Computed values

| formula | space group | system | method | result |
|---|---|---|---|---|
| Hf3ZrSe8 | P-3m1 | at 2 GPa | r2SCAN+rVV10 | computed minimum direct energy gap 1.191 eV |
| Se2SnZn | Cm, monoclinic | - | HSE06 hybrid DFT | ρ_calc 4.968 g/cm^3; average nearest-neighbor distance 2.525 Å; lattice constant a 13.34 Å; cell length b 4.068 Å; c-axis length 8.897 Å; conventional-cell β 108.8 deg |
| Ba6ZrS8 | Fm-3m | - | PET-OMAD-S+D3(BJ) (machine-learned potential) | bulk modulus B_0 48 GPa |
| SnSiS2Se2 | C2 | - | r2SCAN meta-GGA | heat of formation -0.54 eV/atom |
| IrMo2Ni | P4/mmm, tetragonal | - | PET-OMAD-S (machine-learned potential) | bulk modulus B_0 271 GPa |
| FePd7 | Fm-3m, cubic | - | r2SCAN+rVV10 | magnetic moment 0.76 Bohr magnetons per atom |
| N3Ta4 | I4/mmm, tetragonal | ε_[001] = +1.6%, uniaxial | DFT (PBEsol) | mean atomic volume 11.7 Å3/atom |
| ordered In0.75Al0.25As0.5P0.5 | P3m1, trigonal | - | r2SCAN meta-GGA | min. optical phonon freq. at Γ (imag. as negative) 42.81 cm⁻¹; average lattice thermal conductivity at 300 K 28.14 W m⁻¹ K⁻¹; κ_L perpendicular to c at 300 K 30.96 W m⁻¹ K⁻¹; κ_L,c(300 K) 22.48 W m⁻¹ K⁻¹; orientation-averaged phonon thermal conductivity at 300 K for isotopically pure material 28.24 W m⁻¹ K⁻¹ |